Computed values

1. hexagonal La2O3 (P-3m1), N on O's site, charge -1, at a 4-fold site of O, C3v symmetry: RPBE at r2SCAN's lattice mean distance from N to 4 La neighbours (for the defect's N) 2.339 Å